Computed values

Q: What does rev-vdW-DF2 give for the reaction Co(acac)3* → Co(CH3C(O)CHC(CH2)O)(acac)2* + H* on Si-terminated CoSi2(111) (acac: acetylacetonate) (remark: this method missed its lab check)?
A: The transition-state energy relative to the adsorbed reactant is 0.94 eV and the apparent activation barrier, referenced to the gas-phase reactant is 0.01 eV.

Q: What does optB88-vdW//rev-vdW-DF2 give for the reaction tmeda* → CH3N(CH2)CH2CH2N(CH3)CH3* + H* on Al/Ni-terminated NiAl(110) (tmeda: tetramethylethylenediamine) (remark: the same calculation in rev-vdW-DF2 missed its lab check)?
A: The transition-state energy relative to the adsorbed reactant is 1.39 eV and the apparent activation barrier, referenced to the gas-phase reactant is -0.18 eV.

Q: What does rev-vdW-DF2 give for CH2C(CH2)OH* → CH2C(CH)OH* + H* on Ni(111) (remark: this method missed its lab check)?
A: The transition-state energy relative to the adsorbed reactant is 0.52 eV.

Task: estimate the optB88-vdW//rev-vdW-DF2 result for the reaction Ru(C2H5)Cp(CO)2* → RuCp(CO)2* + C2H5* on Ru(0001) precovered with 3.1 C2H5 per nm² (A = 1.59 nm²) (remark: the same calculation in rev-vdW-DF2 missed its lab check on clean surfaces' barriers; the barrier may be too high, as the path starts above the reactants' lowest state).
Answer: transition-state energy relative to the adsorbed reactant 0.72 eV, apparent activation barrier, referenced to the gas-phase reactant -2.03 eV and ΔΔE_TS (covered − clean, each vs. gas phase) 0.12 eV

Q: What does rev-vdW-DF2 give for the surface reaction CH2NH(ads) → CH2(ads) + NH(ads) on Mo/N-terminated β-Mo2N(001) (remark: this method missed its lab check)?
A: The transition-state energy relative to the adsorbed reactant is 1.61 eV and the apparent activation barrier, referenced to the gas-phase reactant is -0.92 eV.

Task: estimate the r2SCAN+rVV10//rev-vdW-DF2 result for decomposition of adsorbed CH2N(CH2)NH2 to adsorbed CH2NCH2 and adsorbed NH2 on the Ir(111) surface (remark: the same calculation in rev-vdW-DF2 missed its lab check).
Answer: transition-state energy relative to the adsorbed reactant 1.32 eV

Q: What does RPBE//rev-vdW-DF2 give for the reaction Al(Me-amd)(C2H5)* → Al(Me-amd)* + C2H5* on Al-terminated θ-CuAl2(001) (Me-amd: N,N'-dimethylacetamidinate)?
A: The transition-state energy relative to the adsorbed reactant is 1.02 eV.

Q: What does rev-vdW-DF2 give for the reaction Sc(acac)3* → Sc(acac)2* + acac* on Al/Sc-terminated Al3Sc(111) (acac: acetylacetonate) (remark: this method missed its lab check; DFT didn't follow the whole path)?
A: The transition-state energy relative to the adsorbed reactant is 0.54 eV and the apparent activation barrier, referenced to the gas-phase reactant is -2.37 eV.

Q: What does RPBE//rev-vdW-DF2 give for the reaction acac* → CH3C(O)CC(CH3)O* + H* on Al-terminated RuAl(100) (acac: acetylacetonate)?
A: The transition-state energy relative to the adsorbed reactant is 0.83 eV.

Q: What does rev-vdW-DF2 give for the reaction SiN(C(CH3)(NCH3))(CH3)* → Me-amd* + Si* on Si-terminated MnP-type RhSi(011) (axes b < a < c) (Me-amd: N,N'-dimethylacetamidinate) (remark: this method missed its lab check)?
A: The transition-state energy relative to the adsorbed reactant is 0.83 eV.

Task: estimate the optB88-vdW//rev-vdW-DF2 result for the reaction CHCCH* → CHC* + CH* on Mo(321) (remark: the same calculation in rev-vdW-DF2 missed its lab check).
Answer: transition-state energy relative to the adsorbed reactant 0.75 eV

Q: What does RPBE//rev-vdW-DF2 give for IrH(PF3)3(a) → IrH(PF3)2(a) + PF3(a), IrAl(110), Al/Ir termination (remark: the barrier may be too low, as DFT didn't follow the whole path)?
A: The transition-state energy relative to the adsorbed reactant is 0.50 eV.

Task: estimate the r2SCAN+rVV10//rev-vdW-DF2 result for the reaction SiH2I2(a) → SiH2I(a) + I(a) on PtSi(011), Si termination, b < a < c axis convention (remark: the same calculation in rev-vdW-DF2 missed its lab check).
Answer: transition-state energy relative to the adsorbed reactant 0.08 eV and apparent activation barrier, referenced to the gas-phase reactant -0.56 eV

Task: estimate the rev-vdW-DF2 result for the reaction SiCl4* → SiCl3* + Cl* on Co(0001) (remark: this method missed its lab check; DFT didn't follow the whole path).
Answer: transition-state energy relative to the adsorbed reactant 0.44 eV and apparent activation barrier, referenced to the gas-phase reactant 0.01 eV

Task: estimate the rev-vdW-DF2 result for the reaction Ni(CH3CH(CH3)NC(CH2)NCH(CH3)CH3)(iPr-amd)* → Ni(iPr-amd)* + CH3CH(CH3)NC(CH2)NCH(CH3)CH3* on Si-terminated NiSi2(111) (iPr-amd: N,N'-diisopropylacetamidinate) (remark: this method missed its lab check; close to its periodic image, so may depend on the cell's size).
Answer: transition-state energy relative to the adsorbed reactant 0.15 eV

Q: What does RPBE//rev-vdW-DF2 give for cyclo[CCHCHCHCH]* -> cyclo[CCCHCHCH]* + H* on Al-terminated Al3Ti(110)?
A: The transition-state energy relative to the adsorbed reactant is 1.23 eV.

Task: estimate the rev-vdW-DF2 result for the reaction Rh(EtCp)(chd)* → Rh(cyclo[CH2CHCHCHCHCH])(EtCp)* + H* on Rh(211) (chd: 1,3-cyclohexadiene) (remark: this method missed its lab check; further bonds break past the saddle).
Answer: transition-state energy relative to the adsorbed reactant 0.55 eV and apparent activation barrier, referenced to the gas-phase reactant -3.08 eV

Task: estimate the RPBE//rev-vdW-DF2 result for the reaction Hf(NH)I* → Hf(HI)N* on Hf/N-terminated HfN(100) (remark: the program warned about an electronic state).
Answer: transition-state energy relative to the adsorbed reactant 3.09 eV

Task: estimate the RPBE//rev-vdW-DF2 result for the dissociation of adsorbed CH3C(CH2)CH2 into adsorbed trimethylenemethane and H on Cu(111) (tmm: trimethylenemethane).
Answer: transition-state energy relative to the adsorbed reactant 1.25 eV

Q: What does optB88-vdW//rev-vdW-DF2 give for the reaction CHCHCCHCHC* → CCHCHCCHC* + H* on Si-terminated C49-TiSi2(021) (axes a < c < b) (remark: the same calculation in rev-vdW-DF2 missed its lab check; the surface itself rearranges)?
A: The transition-state energy relative to the adsorbed reactant is 0.90 eV.

Q: What does RPBE//rev-vdW-DF2 give for decomposition of adsorbed Pt(CH2CHCH2)(CH2CCH2) to adsorbed Pt(CH2CHCH2) and adsorbed CH2CCH2 on the Pt(111) surface (remark: the saddle has no imaginary mode on a rigid slab)?
A: The transition-state energy relative to the adsorbed reactant is 0.40 eV.

Task: estimate the rev-vdW-DF2 result for the reaction C2H5* → CH3* + CH2* on N/Ti-terminated TiN(100) (remark: this method missed its lab check).
Answer: transition-state energy relative to the adsorbed reactant 2.31 eV

Task: estimate the RPBE//rev-vdW-DF2 result for the reaction CH3NCH* → CH3N* + CH* on Mo/Si-terminated tetragonal MoSi2(110).
Answer: transition-state energy relative to the adsorbed reactant 1.27 eV

Task: estimate the optB88-vdW//rev-vdW-DF2 result for the reaction cyclo[CH(SiH3)CHCHCHCH]* → (Cp)* + SiH3* on Sc/Si-terminated ScSi(010) (axes c < a < b) (remark: the same calculation in rev-vdW-DF2 missed its lab check; the program warned about an electronic state).
Answer: transition-state energy relative to the adsorbed reactant 0.41 eV